Calculated properties

crystal  symmetry  system  functional  remark  result  measured
ZrSeS  P-4m2  +1% uniaxial strain along [100]  GFN1-xTB (tight binding)  -  calculated smallest direct gap 0.481 eV  -
platinum germanide Pt5Ge  No. 12  -  PET-MAD-S 1.6 (machine-learned potential)  -  formation energy -0.1 eV/atom  -
iron vanadium silicide FeV2Si2  No. 127  -  r²SCAN  -  volume 13 Å³/atom  -
FeCoIn  I4mm  -  PBEsol  doubtful  magnetocrystalline anisotropy (positive for an easy axis) -0.030 meV/atom; magnetocrystalline anisotropy per volume (positive for an easy axis) -0.353 MJ/m³  -
intermetallic CdPd5Zn2  No. 123  -  r²SCAN  -  density 10.68 g/cm³; mean distance to the nearest neighbour 2.670 Å; lattice constant a 5.929 Å; lattice constant c 6.861 Å  -
tungsten silicide W2Si  No. 162  -  LDA  -  volume 17 Å³/atom  -
Y2CrPt3Si4  P-4m2  -  r²SCAN  -  bulk modulus 152 GPa  -
chalcopyrite CuInS2  No. 122  under 1.5 GPa  HSE06  -  lattice constant a 5.500 Å; lattice constant c 11.11 Å; density 4.794 g/cm³; mean distance to the nearest neighbour 2.356 Å; shortest distance from S to its first shell of neighbours 2.320 Å; longest distance from S to its first shell of neighbours 2.463 Å  CuInS2 (chalcopyrite, I-42d) at ambient pressure: a = 5.51 Å, density = 4.71 g/cm³